formula & theory & remark & shortest Si–Cu bond length between adsorbate and surface [Å] & length of the longest C-C bond within the adsorbed species [Å] & maximum C–O bond distance in the adsorbate [Å] & d_O–Si of the adsorbed species [Å] \\
\hline
SiOC(CH$_3$)(CHC(CH$_3$)(O)) adsorbed on the Cu(111) surface & rev-vdW-DF2 & some starts fell apart, so it may be short-lived & 2.23 & 1.50 & 1.35 & 1.68 \\